crystal & case & theory & remark & result \\
\hline
TiN(100) (clean surface) & reaction AlH3(NMe3) → AlH3* + NMe3* (AlH3(NMe3) = trihydrido(trimethylamine)aluminium) at a full inhibitor layer of butanethiol (bound by BuSH → C4H9S* + ½ H2; 5.6 per nm²), 1.78 nm² slab cell, gas phase at 10 Pa & transition-state theory on rev-vdW-DF2//r²SCAN+rVV10 & not checked against measurements; from a constrained structure, not a true saddle; the inhibitors move aside, over an unknown barrier; the reference layer relaxed to a lower form; with estimated vibrations & log10(k/s⁻¹) from the adsorbed state at 250 °C -33.8 \\
OH-terminated monoclinic HfO$_{2}$(-111) (2.3 terminal and 2.3 bridging OH nm⁻²) & reaction OH* + BuSH → SBu* + H2O (BuSH = butanethiol), simulation cell cross-section 1.31 nm² & optB88-vdW//r²SCAN+rVV10 & not checked against measurements & energy of the adsorbed products relative to the separated reactants -1.07 eV; reaction energy from the separated reactants to the separated products -0.09 eV; product desorption energy 0.98 eV \\